{"compound": "AgGaSeSO8", "space_group": "Cm", "method": "DFT (r2SCAN)", "remark": "doubtful: two programs disagree under PBEsol", "β (conventional cell) [degrees]": 91.97}
{"compound": "CuCoS2", "space_group": "P21/m", "method": "DFT (r2SCAN)", "remark": "doubtful", "β (conventional cell) [degrees]": 106.5}